DFT results

formula	space group	case	theory	remark	result	measured
In$_2$AlN$_3$ (010) surface	Imm2, #44	15.2 Å thick	revTPSS	-	EA 4.5 eV	-
hcp Co	P63/mmc	(10-10) surface, 10.6 Å film	GGA-PBEsol	-	E$_{vac}$ − E$_F$ 4.9 eV	Co (hcp, P63/mmc): work function 5 eV
ZrTa$_3$C$_4$	Pm-3m, #221	neutral C vacancy defect (Vac$_{C}$) (next to 6 Ta), supercell size: 32 atoms, reference: pure elements	PET-OMat-S (machine-learned potential)	-	ΔE$_f$ 0.4 eV	-
WNi$_4$ (110) surface	I4/m, #87	12.0 Å thick	MEAM (force field)	-	surface energy per unit area 1.9 J/m²	-
ZrSn$_3$S$_8$	R-3m, #166	-	GGA-PBEsol	-	lattice parameter along the a axis 7.327 Å; c lattice constant 17.90 Å	-
InGaAsBi (11-20) surface	R3m, #160	8.8 Å thick	GGA-PBE	-	EA 3.7 eV	-
ordered In$_{0.75}$Ga$_{0.25}$Sb	Cm, #8	-	GGA-PBEsol	-	calculated electronic gap between occupied and empty levels 0.000 eV	-
CdSnAsP	I2$_1$2$_1$2$_1$, #24	-	GGA-PBEsol	-	cell volume per atom 27 Å3/atom	-
HfTiS2Se2	Pm	P substituting for S (next to 2 Hf and 1 Ti), 1 in 8	PBE+D3(BJ)	-	DOS near E$_F$ (about ±0.4 eV) 0.221 states/eV per atom	-
Al$_5$In$_3$P$_2$As$_2$Sb$_4$	Cm, #8	-	PET-OMat-S+D3(BJ) (machine-learned potential)	-	formation energy per atom -0.2 eV per atom	-
ReMo3S8	Pm, No. 6	atomically thin sheet, thickness 1 layer	PBE+D3(BJ)	-	E$_{vac}$ − E$_F$ 4.2 eV	-
Nb	-	(110) thin film, approx. thickness 12 Å, Ta instead of the outermost Nb	GGA-PBE	-	calculated band gap 0.0 eV	-
ThGaSi	I-4m2, #119	-	MACE-MPA-0 (machine-learned potential)	-	shear modulus (VRH average) 59.23 GPa; isotropic Young's modulus in the Voigt–Reuss–Hill (VRH) scheme 150.1 GPa; elastic stiffness coefficient c$_{11}$ 160.7 GPa; elastic stiffness coefficient c$_{12}$ 94.07 GPa; elastic stiffness coefficient c$_{13}$ 69.26 GPa; elastic stiffness coefficient c$_{33}$ 179.6 GPa	-
RuCuAl$_4$ (100) surface	I422, #97	9.0 Å thick	vdW-DF-C09	doubtful: it includes the strain energy of another functional's geometry	surface energy per unit area 2.0 J/m²	-
ZrTiInN (11-20) surface	P-6m2, #187	6.4 Å thick	GGA-PBE	-	surface energy per unit area 1.6 J/m²	-
AlGa3PBi2Sb	Cm	-	GGA-PBE	doubtful: it includes the strain energy of another functional's geometry	energy relative to the composition-weighted average of Ga$_4$PBi$_2$Sb and Al$_4$PBi$_2$Sb in their I-42m forms 1.914 meV per atom	-
2H-SiC	P6$_3$mc, #186	-	WC	-	shear modulus (VRH average) 184.4 GPa; isotropic Young's modulus in the Voigt–Reuss–Hill (VRH) scheme 431.7 GPa; Poisson's ratio (Voigt–Reuss–Hill average) 0.171; longitudinal wave speed c$_L$ in a polycrystal 12.11 km s⁻¹; S-wave velocity of the polycrystalline material 7.631 km s⁻¹; θ$_D$^el 1141 K	SiC (phase not stated): shear modulus 183 GPa (ceramic, pressureless sintered, density 3163 kg/m3), longitudinal speed of sound 11.94 km/s (typical polycrystalline ceramic, density 3.16 g/cm3), transverse speed of sound 7600 m/s (ceramic, 1.8% porosity), Debye temperature 1200 K (298 K); SiC (α (mainly 6H), P63mc): Young's modulus 410 GPa (ceramic, 99.3% dense, sintered with 3700 ppm B, minor graphite); SiC (α, P63mc): Poisson's ratio 0.16 (ceramic, 1% voids, 3.177 g/cm3)
ordered Zr$_{0.5}$Ti$_{0.5}$N (100) surface	Pmmn, #59	6.2 Å thick	GGA-PBE	-	nearest-neighbor distance averaged over all atoms 2.043 Å; geometric slab thickness excluding atomic radii 4.764 Å; separation of the closest pair of atoms 1.978 Å	-
CdHgSTe	P3m1	neutral Te vacancy, 36-atom cell, from the pure elements	PET-OMat-S (machine-learned potential)	-	ΔE$_f$ 1.2 eV	-
zinc-blende SiGe	F-43m	(110) surface, 7.9 Å film, hydrogen-capped	HSE06@PBE	-	calculated band gap 1.9 eV	Si0.5Ge0.5 (alloy, amorphous): optical gap 1.45 eV (film, hydrogenated a-Si,Ge:H, about 50 at.% Ge, glow discharge, Tauc plot)
InS	-	two-dimensional (2D) nanosheet	HSE	-	EA 4.3 eV	-
ordered Ge$_{0.25}$Si$_{0.75}$	P2/m, #10	-	revPBE	-	cell volume per atom 22 Å3/atom	-
zincblende HfC (110) surface	-	8.9 Å thick	GGA-PBEsol	doubtful	E$_{vac}$ − E$_F$ 3.1 eV	HfC (Fm-3m): work function 4 eV
θ-Al$_2$Cu (101) surface	I4/mcm, #140	7.5 Å thick	DFT-LDA	doubtful: it includes the strain energy of another functional's geometry	surface energy per unit area 1.3 J/m²	-
TiZrHfS6	R3, No. 146	atomically thin sheet, thickness 1 layer	DFT-LDA	-	reciprocal of the direction-averaged inverse hole effective mass 0.201 m_0	-
ZnAl$_3$C$_3$ (11-20) surface	R3m, #160	6.8 Å thick	r²SCAN	-	E$_{vac}$ − E$_F$ 4.9 eV	-
NiPt (11-20) surface	P-6m2, #187	8.2 Å thick	vdW-DF-cx	-	E$_{vac}$ − E$_F$ 5.0 eV	-
AlB2-type TiB2	P6/mmm	neutral Ti vacancy, 24-atom cell, Ti-rich	TPSS	doubtful: it includes the strain energy of another functional's geometry	ΔE$_f$ 5.8 eV	-
IrTe$_2$	C2/m, #12	-	r²SCAN	-	DOS near E$_F$ (about ±0.2 eV) 0.175 states/eV per atom	-
Hg$_3$S$_2$Te	P3m1, #156	In substituting for Hg (In$_{Hg}$) (next to 3 S and 1 Te), substituted fraction x = 1/12	GGA-PBEsol	doubtful: it includes the strain energy of another functional's geometry	substitution energy -0.2 eV	-
NbWTi2O8	Cm	-	PW91	doubtful: it includes the strain energy of another functional's geometry	energy relative to the composition-weighted average of WTiO$_4$ and NbTiO$_4$ in their Cm forms -18.05 meV per atom	-
Ga2TeSe	P-6m2	-	PBE+D3(BJ)	-	lattice parameter along the a axis 3.942 Å; c lattice constant 16.19 Å	-